According to PET-OMat-S (machine-learned potential), a substitutional Ti impurity at the Ta site (Ti_Ta) (site 1 of 4) in Ta₅Nb₂MoC₈ (space group C2/m, no. 12) (1 out of 10) has an energy of substitution of -0.80 eV.
At the r2SCAN+SOC level, Na substituting for Cd in AgCdInSe3 (space group Cm) (1 in 6) (remark: doubtful: it includes the strain energy of another functional's geometry) shows an energy of substitution of -0.15 eV.
At the PET-OMAD-S (machine-learned potential) level, a substitutional As impurity at the Ge site (As_Ge) (site 1 of 3) in SiGe (space group P3m1, no. 156) (1 out of 12) shows an energy of substitution of 0.40 eV.
According to PBEsol, a substitutional Cu impurity at the Pd site (Cu_Pd) in VPd₂Ag (space group P4/mmm, no. 123) (1 out of 16) has an energy of substitution of 0.56 eV.
According to PBEsol, Ni substituting for Ir in Ir3Sn7 (space group Im-3m) (1 in 12) has an energy of substitution of 0.93 eV.
According to r2SCAN, a substitutional Fe impurity at the Al site (Fe_Al) (next to 6 Al, 1 Co, 1 Cu and 3 Rh) in RhCoCu₂Al₆ (space group P3m1, no. 156) (1 out of 18) has an energy of substitution of 1.76 eV.
At the MS1 level, a substitutional Re impurity at the Ti site (Re_Ti) in NiAs-type TiSe (1 out of 18) (remark: doubtful: it includes the strain energy of another functional's geometry) shows an energy of substitution of 3.86 eV.
According to GAM, a substitutional Ge impurity at the Ga site (Ge_Ga) (next to 3 N and 1 P) in Ga₃Al₅N₄P₄ (space group Pm, no. 6) (1 out of 6) (remark: doubtful: the cell isn't fully relaxed) has an energy of substitution of 1.15 eV.
According to PBEsol, Ag substituting for Sr in Sr2CuO3 (space group Immm) (1 in 10) has an energy of substitution of 5.67 eV.
According to r2SCAN+D3(BJ)-ATM, a substitutional Ti impurity at the Bi site (Ti_Bi) in mullite-type Bi₂Al₄O₉ (1 out of 4) has an energy of substitution of -2.89 eV.
According to PET-OMat-S (machine-learned potential), a substitutional Te impurity at the Si site (Te_Si) in cubic BaSi₂ (1 out of 16) has an energy of substitution of -0.26 eV.
At the r2SCAN+SOC level, a substitutional Sc impurity at the Zr site (Sc_Zr) (site 1 of 3) in Zr₆TiC₇ (space group C2/m, no. 12) (1 out of 18) (remark: doubtful: it includes the strain energy of another functional's geometry) shows an energy of substitution of 0.95 eV.
At the N12 level, a substitutional Br impurity at the B site (Br_B) in WB (space group C2/c, no. 15) (1 out of 14) (remark: doubtful: it includes the strain energy of another functional's geometry) shows an energy of substitution of 8.44 eV.
According to HSE06, a substitutional Ag impurity at the Au site (Ag_Au) in KAuC₂ (space group P4/mmm, no. 123) (1 out of 8) has an energy of substitution of 0.72 eV.
According to HSE06, a substitutional vanadium impurity at the Si site (site 5 of 5) in triclinic CaSi₂O₅ (1 out of 8) has an energy of substitution of 1.52 eV.
According to PBEsol, a substitutional Mn impurity at the Mo site (Mn_Mo) (site 1 of 2) in Ta₄NbMo₂C₇ (space group Cm, no. 8) (1 out of 6) has an energy of substitution of 0.74 eV.
At the PBEsol level, a substitutional Cd impurity at the Hf site (Cd_Hf) in hexagonal HfB₂ (1 out of 8) shows an energy of substitution of 6.05 eV.
At the HSE06 level, a substitutional As impurity at the Se site (As_Se) (next to 4 Ca) in BaCa₂MgSe₄ (space group Cmcm, no. 63) (1 out of 16) shows an energy of substitution of 2.78 eV.
According to r2SCAN+rVV10, a substitutional Be impurity at the Fe site (Be_Fe) in L12 Fe₃Ge (1 out of 24) (remark: doubtful: it includes the strain energy of another functional's geometry) has an energy of substitution of 0.43 eV.
According to PBEsol, a substitutional P impurity at the O site (P_O) in Sn₂OF₅ (space group C2/m, no. 12) (1 out of 4) has an energy of substitution of 5.05 eV.
According to PBEsol, a substitutional Au impurity at the Pd site (Au_Pd) in Pd₂B (space group Pnnm, no. 58) (1 out of 16) has an energy of substitution of 0.99 eV.
At the r2SCAN level, S substituting for P (site 3 of 4) in Ga2Al3P4Sb (space group Imm2) (1 in 12) shows an energy of substitution of 0.53 eV.
At the vdW-DF2 level, a substitutional Sb impurity at the S site (Sb_S) in AsS (space group C2/m, no. 12) (1 out of 24) (remark: doubtful: it includes the strain energy of another functional's geometry) shows an energy of substitution of 0.84 eV.
At the HSE06 level, Ga substituting for Ti in TiCu2Al (space group Fm-3m) (1 in 8) shows an energy of substitution of 1.10 eV.